Calculated properties

GGA-PBE run on ZrSn3S8, freestanding sheet finished: electron affinity = 5.89 eV
GGA-PBE run on GeSe (germanium selenide), freestanding sheet, under an in-plane biaxial strain of +0.8% finished: electron affinity = 3.43 eV
PBEsol+D3 run on As2O3 (arsenic(III) oxide), freestanding sheet finished: electron affinity = 1.93 eV
GGA-PBEsol run on SnGeSe2, freestanding sheet (remark: doubtful) finished: electron affinity = 3.36 eV
GGA-PBE run on BiSb3S6, freestanding sheet, +1% in-plane uniaxial strain perpendicular to the shortest lattice vector (remark: doubtful) finished: electron affinity = 3.85 eV
GGA-PBE run on HfSSe, freestanding sheet finished: electron affinity = 5.01 eV
GGA-PBE run on ZrNBr (zirconium nitride bromide), freestanding sheet finished: electron affinity = 4.66 eV
GGA-PBE run on SnO (tin monoxide), freestanding sheet, uniaxial strain εxx = +4.8%, x ∥ shortest lattice vector finished: electron affinity = 2.40 eV
GGA-PBEsol run on WMoO6, freestanding sheet (remark: doubtful) finished: electron affinity = 8.64 eV
HSE06 run on SnGeAs4Se8, freestanding sheet (remark: doubtful: the step to a band edge, which was taken from another method's bands, may not hold here) finished: electron affinity = 4.97 eV
AM05 run on VReS4, freestanding sheet finished: electron affinity = 4.41 eV
GGA-PBE run on TiZr2S6, sheet, -1.2% uniaxial strain in its plane, at right angles to a shortest lattice vector finished: electron affinity = 5.54 eV
HSE06 run on WSSe, freestanding sheet (remark: doubtful) finished: electron affinity = 3.81 eV
GGA-PBEsol run on TiS2, sheet, on the lattice of SnS2 finished: electron affinity = 5.75 eV
GGA-PBEsol run on LiO4Br, freestanding sheet finished: electron affinity = 4.94 eV
LDA run on TlI (thallium(I) iodide), freestanding sheet finished: electron affinity = 2.85 eV
HSE06@PBE run on PdTe2 (palladium ditelluride), freestanding sheet, under an in-plane biaxial strain of +2% finished: electron affinity = 4.00 eV
LDA run on WS2, sheet finished: electron affinity = 3.94 eV
WC run on CrPCl, freestanding sheet (remark: doubtful) finished: electron affinity = 5.40 eV
LDA run on MgO (magnesium oxide), freestanding sheet finished: electron affinity = 1.88 eV
PW91 run on CdZnCl4, freestanding sheet, under an in-plane biaxial strain of +2% finished: electron affinity = 4.10 eV
GGA-PBE run on SnGeSb4Te8, freestanding sheet, +0.8% in-plane uniaxial strain perpendicular to the shortest lattice vector (remark: doubtful) finished: electron affinity = 4.95 eV
GGA-PBE run on Sn2TiS3Se3, freestanding sheet (remark: doubtful) finished: electron affinity = 5.79 eV
HSE06 run on SnBi2Te4, freestanding sheet finished: electron affinity = 4.21 eV
r²SCAN run on GaAlTe2, sheet, -1.6% biaxial strain in its plane (remark: doubtful) finished: electron affinity = 3.56 eV
GGA-PBEsol run on In2SeS, freestanding sheet (remark: doubtful) finished: electron affinity = 4.52 eV
GGA-PBEsol run on Zr4Se4TeS3, freestanding sheet (remark: doubtful) finished: electron affinity = 5.26 eV
SCAN run on GeTaVS6, sheet finished: electron affinity = 5.41 eV
LDA run on Bi4S3Te3, freestanding sheet (remark: doubtful) finished: electron affinity = 4.57 eV
r²SCAN run on Sb4Se3Te3, freestanding sheet, under an in-plane biaxial strain of +4.5% (remark: doubtful) finished: electron affinity = 4.73 eV
GGA-PBE run on Ga3Se2S, freestanding sheet finished: electron affinity = 3.99 eV
r²SCAN run on GeBiInS4, sheet (remark: doubtful) finished: electron affinity = 5.53 eV